[SevenNet-0 (machine-learned potential)] Rb2Na2Cd2Te3Se (Pm) (remark: doubtful: the cell and its end members may not have kept one structure): energy of mixing from RbNaCdTe2 and RbNaCdSe2 in the P2/m structure = 2.057 meV/atom
[vdW-DF-cx] Cd2Na2Rb2TeSe3 (Pm): energy of mixing from RbNaCdTe2 and RbNaCdSe2 in the P2/m structure = 5.166 meV/atom